First-principles data

Formula  Symmetry  Case  Method  Formation enthalpy [eV atom⁻¹]
Ba4 O9 Pt3  P1, no. 1  -  r2SCAN0  -1.96
B1 Ho2 Rh6  Fm3̄m, no. 225  -  r²SCAN  -0.82
I6 Mg2 V1  C2/m, no. 12  -  r2SCAN+U+rVV10  -1.07
Au2 La1  P6/mmm, no. 191  spin-paired calculation  r²SCAN  -0.89
Zn2PbGeAs4  I-4  -  r²SCAN  -0.17
Ag1 Cd2 In1 S4  Cm, no. 8  -  r2SCAN+rVV10  -0.65
strontium metaniobate  C2/c, no. 15  -  r2SCAN+rVV10  -3.11
Ba5 N7 W2  P1̄, no. 2  -  r²SCAN  -1.11
Gd1 O3 Ti1  Pnma, no. 62  -  r²SCAN  -3.49
Sn3 Sr1 Te4  R3̄m, no. 166  spin-paired calculation  r2SCAN+rVV10  -0.70
Al1 Si1 Ti6  P6̄m2, no. 187  -  r²SCAN  -0.38
As1 Cu1 O4 Pb1  P1̄, no. 2  -  r2SCANh  -1.25
La1 Pd1 Sn1  Pnma, no. 62  -  r2SCAN+rVV10  -0.98
spinel magnesium cobaltite  -  -  r²SCAN  -1.84
Mg5In3  Fmmm  -  optB86b-vdW  -0.09
Er4 Ge1 S2  Cmcm, no. 63  -  r²SCAN  -1.61